We ran r²SCAN+rVV10 on a full inhibitor layer of trimethylamine (bound by NMe3 → C3H8N* + ½ H2) on bare molybdenum(110) (1.54 nm² cell, 3.3 molecules per nm²) (remark: its electronic state is in doubt) and found that its mean length of the C-Mo bonds to the surface is 2.38 Å, its mean length of the N-Mo bonds to the surface is 2.33 Å, its mean Bader charge of a molecule's largest adsorbed fragment is -0.58 e and its change in the cell's dipole moment from the uninhibited surface (positive if its positive end points outward) is 2.05 e Å.
When Mo(CO)6 adsorbed on a full inhibitor layer of aniline (bound by aniline → C6H6N* + ½ H2; 2.0 per nm²), less one molecule per cell, on bare tungsten(110) (1.48 nm² cell) is calculated with r²SCAN+rVV10 (remark: not checked against measurements; the adsorbed molecule has taken so much charge that it has all but reacted), the molecular adsorption energy (negative if bound) is -5.40 eV.
When SiH3(NMe2) adsorbed on hydroxylated monoclinic ZrO2(-111), with 4.5 bridging OH per nm² (coverage 0.75 per nm², intact) is calculated with r²SCAN+rVV10 (remark: a bond of the surface opens), the net Bader charge on the adsorbate is 0.27 e and the vacuum level shift on adsorption is -0.02 eV.
When an In atom (bonded to 5 O at 2.08 to 2.16 Å) in amorphous In-Ga-Zn oxide (In:Ga:Zn = 2:1:3) (defect-free, quenched sample 2) is calculated with LAK on r²SCAN geometries (remark: such values missed their lab check, which had only other elements; a learned potential made the glass), the quadrupole coupling C_Q of ¹¹⁵In is 150 MHz.
We ran r²SCAN+rVV10 on Si(nPr)Cl3 adsorbed on Si0.5Ge0.5(100)-(2×1), with one H on each dimer atom (coverage 0.82 per nm², intact) (remark: one random arrangement of the alloy) and found that its deformation energy of the surface is 0.01 eV, its deformation energy of the adsorbate is 0.00 eV, its interaction energy of the deformed adsorbate and surface is -0.42 eV and its nonlocal dispersion term of the adsorption energy is -0.35 eV.
When a single gas-phase pair of neutral Na and I atoms (lowest electronic state found, head-on collision, by centre-of-mass energy) is calculated with scalar-relativistic Hartree-Fock (remark: not checked against measurements), the distance of closest approach (at 1 eV) is 1.992 Å, the distance of closest approach (at 3 eV) is 1.872 Å, the distance of closest approach (at 10 eV) is 1.625 Å, the distance of closest approach (at 30 eV) is 1.316 Å, the distance of closest approach (at 100 eV) is 1.007 Å and the distance of closest approach (at 300 eV) is 0.770 Å.
When the asymmetric 42° grain boundary (1 0 0)/(3 2 0) in δ-Ni2Si is calculated with RPBE (remark: not checked against measurements; may depend on the cell's size), the grain boundary energy is 0.86 J/m².
We ran PBEsol ΔSCF on r²SCAN geometries on an O atom (bonded to 3 Hf at 2.12 to 2.42 Å and 1 Ti at 2.14 Å; 2.5 Å from the defect's centre; 2.2 Å into the amorphous HfO2 from the electrode's outer plane) at an O vacancy (4.3 Å into the amorphous HfO2 from the electrode's outer plane) in a stack of amorphous HfO<sub>2</sub> sandwiched between TiN(001) electrodes (remark: atoms' shifts narrowly missed their lab check; one small model of the interface; the stack has a lower, rebuilt form) and found that its core-level O 1s binding-energy shift (relative to the same atom without the defect) is 0.04 eV, its initial-state part of the O 1s shift (relative to the same atom without the defect) is 0.09 eV and its final-state (screening) part of the O 1s shift (relative to the same atom without the defect) is -0.05 eV.
When an O vacancy near the interface of an amorphous HfO<sub>2</sub> layer on a WS<sub>2</sub> monolayer (1.1 Å into the amorphous HfO2 from interface 1, total charge +1, reaction: H in the O vacancy → the vacancy + H on a nearby anion) is calculated with HSE06+D3(BJ) + transition-state theory with a kT/h prefactor (remark: one path at one site in one model; not checked against measurements), the log10 of the zero-point-corrected forward rate per second (at 125 °C) is -23.7, the log10 of the zero-point-corrected forward rate per second (at 400 °C) is -8.5, the log10 of the zero-point-corrected reverse rate per second (at 125 °C) is 6.1 and the log10 of the zero-point-corrected reverse rate per second (at 400 °C) is 9.1.
When R3m-structured InGaZnO<sub>4</sub> with 7.7×10²⁰ Ta atoms per cubic centimeter in place of 6.25% of its Ga atoms (crystal with Ga and Zn in separate layers, periodic array of neutral dopants, at the undoped r2SCAN lattice, no spin-orbit coupling) is calculated with r2SCAN (remark: not checked against measurements), the Fermi level above the conduction band edge (undoped host with as many electrons in jellium) is 1.423 eV.
When the Va<sub>Si</sub> defect in zircon-type HfSiO<sub>4</sub> (charge -1, spin 1/2, about C1 symmetry, nucleus: Hf with 8 O at 2.08 to 2.26 Å, 3.08 Å from the atom with the most spin) is calculated with HSE06 (remark: the isotropic part lacks core polarization), the principal ¹⁷⁷Hf hyperfine value (smallest in size) is -3.54 MHz, the principal ¹⁷⁷Hf hyperfine value (middle in size) is -4.90 MHz and the principal ¹⁷⁷Hf hyperfine value (largest in size) is -5.37 MHz.
We ran PBEsol on wurtzite GaN doped with 16.7% Lu on the cation sites ((0001) film at -3% biaxial strain, one quasi-random Ga40Lu8N48 cell) (remark: not checked against measurements) and found that its lattice constant a is 3.171 Å and its lattice constant c is 5.359 Å.
When gaseous Hf(NMe2)4 (name: tetrakis(dimethylamido)hafnium (TDMAH)) is calculated with ωB97X-D3(BJ), the zero-point energy is 8.882 eV.
We ran PBEsol on the Sn<sub>Ti</sub> defect in C54 TiSi<sub>2</sub> (Fddd) (remark: not checked against measurements) and found that its relaxation volume is 10.2 Å³, its slope of the formation energy with tensile biaxial strain in the (001) plane is -109 meV/% and its slope of the formation energy with tensile strain under uniaxial stress along [100] is -21 meV/%.
When WF<sub>6</sub> adsorbed on the clean RuAl(110) surface (coverage 1.00 per nm², intact) is calculated with r²SCAN+rVV10 (remark: partly dissociated, with a bond stretched by over 18%; at best metastable, as a reacted form is lower in r2SCAN+rVV10), the shortest bond from adsorbate W to surface Ru is 2.33 Å, the shortest bond from adsorbate F to surface Ru is 2.28 Å, the shortest bond from adsorbate F to surface Al is 1.86 Å and the largest change in W-F bond length on adsorption is 0.340 Å.
We ran transition-state theory on r²SCAN+rVV10 on the reaction N-H* + AlMe2(OiPr) → N-AlMe2* + iPrOH (AlMe2(OiPr) = isopropoxodimethylaluminium) on amorphous Si<sub>3</sub>N<sub>4</sub> with 4.3 NH<sub>2</sub> and 4.3 NH per 100 Å² of surface (1.16 nm² cell, gas at 10 Pa) (remark: not checked against measurements; its edge-sharing tetrahedra may be unusually reactive; one patch of a glass that a learned potential made; the slab has a lower form) and found that its Arrhenius activation energy of desorption of the gaseous product (250 °C) is 0.85 eV, its log10 of the prefactor of desorption of the gaseous product in s⁻¹ (250 °C) is 17.4 and its log10 of the rate constant of desorption of the gaseous product in s⁻¹ (250 °C) is 9.2.
We ran HSE06 on N_O in an amorphous-Al<sub>2</sub>O<sub>3</sub> stack with TiN(001) electrodes on both sides (2.1 Å from the electrode's outer plane at interface 1, at a site bonded to 3 Al + 1 Ti, 8.6×10¹³ per cm²) (remark: one site in one model) and found that its number of Bader electrons that the electrode gains from the defect is -0.55 and its Bader charge of the N atom is -2.26 e.
When polar orthorhombic (Pca21) Hf0.5Zr0.5O2 with Sr on 6.25% of the cation sites and compensating vacancies on 3.12% of the O sites (stress-free, one quasi-random Hf15Zr15Sr2O62 cell) is calculated with r²SCAN+rVV10, the effective coordination number of Sr is 6.2, the mean bond length of Sr is 2.452 Å, the effective coordination number of Hf is 6.6, the mean bond length of Hf is 2.126 Å, the effective coordination number of Zr is 6.4 and the mean bond length of Zr is 2.138 Å.
When interstitially incorporated In in amorphous Al<sub>3</sub>O<sub>3</sub>N (charge +3, Fermi level at mid-gap, mean over cells' lowest sites) is calculated with PBEsol on r²SCAN geometries (remark: not checked against measurements; a learned potential made the glass), the solution energy (against bulk In) is 1.85 eV and the solution energy (against a free In atom) is -0.88 eV.
We ran r²SCAN+rVV10 on wurtzite Al<sub>0.67</sub>Sc<sub>0.33</sub>N co-doped with Mg on 4.17% of cation sites and O on 4.17% of anion sites (stress-free, one quasi-random Al30Sc16Mg2N46O2 cell) and found that its density is 3.376 g/cm³, its effective polar phonon frequency (perpendicular to c) is 611 cm-1 and its effective polar phonon frequency (along c) is 464 cm-1.
When Si at the coincidence interface of Cu(111) with β-Si3N4(0001) (one solute atom per 0.50 nm², matched at 9:1 surface cells, rotated by 0°, Si3N4 strained by -0.3% and -0.3%) is calculated with PBEsol (remark: the same calculation in r2SCAN missed its lab check; an idealized interface, with no sites tried inside the Si3N4; the conductor would break within itself first; the fracture surfaces are metastable), the Rice-Wang change in the work of separation per solute atom (negative if embrittling) (solute on the Cu fracture surface) is -0.13 eV.
When an In atom (bonded to 5 O; 3.50 Å from the defect) at interstitial H (charge +1; as a hydroxyl; nearest metals Zn at 2.5 Å, Zn at 2.5 Å, In at 2.8 Å, Zn at 3.4 Å and In at 3.5 Å) in low-density non-crystalline InGaZnO<sub>4</sub> (mass density 5.53 g/cm³) is calculated with HSE06 on r²SCAN geometries (remark: such values missed their lab check, which had only other elements; a learned potential made the glass; the sign means little, as η is near 1), the quadrupole coupling C_Q of ¹¹⁵In is -242 MHz.
We ran ωB97M-V/SMD//B3LYP-D4 on the aqueous cleavage of the Si-O bond of SiF3-OSi(OH)3 (a cluster model of SiO2) by NH2O⁻ (3 further explicit waters, etchant at 1 mol/L, associative path) (remark: this method missed its lab check) and found that its electronic energy of the third intermediate relative to the separated reactants (adduct) is -187.4 kJ/mol, its electronic energy of the fourth transition state relative to the separated reactants (Si-O breaks and H transfer) is -126.9 kJ/mol and its electronic energy of the product complex relative to the separated reactants is -167.0 kJ/mol.
When the Ge<sub>Ga</sub> defect in alpha-Ga<sub>2</sub>O<sub>3</sub> (charge +1) is calculated with PBEsol, the distance from Ge to O (the 3 nearest O) is 1.89 Å, the stretching force constant between Ge and O (the 3 nearest O) is 8.3 eV/Å², the distance from Ge to O (the 4th to 6th nearest O) is 1.99 Å and the stretching force constant between Ge and O (the 4th to 6th nearest O) is 3.2 eV/Å².